compound; system; method; remark; result
amorphous InGaZnO4; "O atom (of a hydroxyl; neighbours Ga at 1.87 Å (which has 5 O), In at 2.10 Å (6 O); H at 0.995 Å; 1.0 Å from the defect) at interstitial H (charge +1; as a hydroxyl; nearest metals Ga at 2.3 Å, In at 2.6 Å, Ga at 2.6 Å, Zn at 2.7 Å and Ga at 2.9 Å)"; LAK on r2SCAN geometries; "such values missed their lab check; a learned potential made the glass"; "C_Q(¹⁷O) 5.90 MHz; electric-field-gradient (EFG) asymmetry η 0.78"
near-interfacial V_O in model 2 of an amorphous SiO2/InGaZnO4 bilayer, both layers amorphous; 3.2 Å into the amorphous InGaZnO4 from interface 1, total charge +2, reaction: H in the O vacancy + H on a nearby anion → the vacancy + H2; r2SCAN + harmonic transition-state theory; "one path at one site in one model; the products have a lower arrangement; the end differs between HSE06 and r2SCAN; only H's modes are counted, with one too many at the saddle; no tunnelling; not checked against measurements"; "kH/kD for the reverse reaction at 125 °C 1.0; kH/kD for the reverse reaction at 400 °C 1.0"
α-cristobalite SiO2(101) with 4.9 single Si-OH groups per nm²; "reaction O-HfCl3* + MeOH → O-HfCl2(OMe)* + HCl (co-reactant's ligand exchange; following O-H* + HfCl4 → O-HfCl3* + HCl; the grafted Hf is bonded to one O and one OH of the surface), cell cross-section 1.63 nm² parallel to the surface"; ωB97M-V//r2SCAN+rVV10; r2SCAN+rVV10 missed its lab check on barriers; "activation barrier from the adsorbed state 1.22 eV; transition-state energy relative to the separated reactants 0.02 eV; energy barrier of the reverse surface reaction, from adsorbed products 0.12 eV; Ea,overall incl. desorption (largest energy increase from any state to a later one) 1.36 eV"
clean NiAl(110) surface; "surface Al atom (bonded to 6 Ni and 4 Al, and to O of the adsorbate; level with the adsorbate-free surface's top heavy atom; one of 2 alike) beside reacted N2O (split into N2 (on Ni) and O (on Al and Ni)), areal coverage of 1.08 per square nanometer"; r2SCAN ΔSCF on r2SCAN+rVV10 geometries; "its lab check passed, but had no case like this; other products may be lower"; "binding energy offset of the aluminum 2p3/2 photoemission peak from the substrate's own peak 0.36 eV; ΔBE_initial(Al 2p3/2) vs. substrate peak 0.39 eV; final-state (screening) contribution to the Al 2p3/2 binding energy shift from the substrate line -0.03 eV"
reaction of adsorbed RuF5 with adsorbed BH2 to form adsorbed RuF4 and BH2F on Ru(0001); -; optB88-vdW//rev-vdW-DF2; "the same calculation in rev-vdW-DF2 missed its lab check; further bonds break past the saddle"; activation barrier with respect to the separately adsorbed reactants 0.39 eV
molybdenum (110) surface with adsorbed HCOO; 1.12 nm² of surface per periodic cell; optB88-vdW//rev-vdW-DF2; -; "E_f/adsorbate (mean) at 0.9 per nm², gas references H2O, CH4 and H2 -0.26 eV; E_f/adsorbate (mean) at 2.7 per nm², gas references H2O, CH4 and H2 -0.29 eV; E_f/adsorbate (mean) at 3.6 per nm², gas references H2O, CH4 and H2 -0.29 eV; E_f/adsorbate (mean) at 7.1 per nm², gas references H2O, CH4 and H2 -0.31 eV; E_f/adsorbate (mean) at 8.0 per nm², gas references H2O, CH4 and H2 0.01 eV; E_f/adsorbate (mean) at 10.7 per nm², gas references H2O, CH4 and H2 0.75 eV"
H-terminated Si(100)-(2×1) (one H per dimer atom); "band of the rock of CH3 bonded to Si (mixed with the antisymmetric Si-C stretch of CH3 bonded to Si; the 2nd highest in wavenumber of 3 such; 2 modes per cell) at the reacting site after the step Si-H* + SiMe3Cl → Si-SiMe3* + HCl, cell covering 1.2 square nanometres"; PBEsol; "not checked against measurements; the product may have lower forms"; IR intensity per cell with the field normal to the surface 0.1 km/mol
Ir(PF3)4 → Ir(PF3)3 + PF3 (gas phase); -; B2GP-PLYP-D3(BJ)//ωB97X-D3(BJ); not checked against measurements; ΔE_diss(0 K) 1.89 eV